First-principles data

Calculations on one H2 molecule in reduced-density amorphous SiO2 (static, min.-energy site, 1 cell, d(center–nearest atom) = 2.75 Å in pristine glass, min. contact d(H···O) = 2.54 Å) with r2SCAN+rVV10 (remark: the glass is a bond-switching model) yield a q_Bader(molecule) of 0.01 e, a molecular bond distance d_mol of 0.745 Å, a maximum displacement d_max of any glass atom of 0.05 Å and a strain energy of the glass network of 0.01 eV.